DFT (r2SCAN) run on potassium calcium fluorocarbonate (P-6m2) finished: net moment = 0.00 μB/atom
DFT (r2SCAN) run on calcium fluoride hydride (F-43m) finished: hydrostatic piezoelectric coefficient = 0.0 pC/N, largest piezoelectric shear coefficient = 3.7 pC/N, largest coupling of a shear thickness vibration = 0.7 %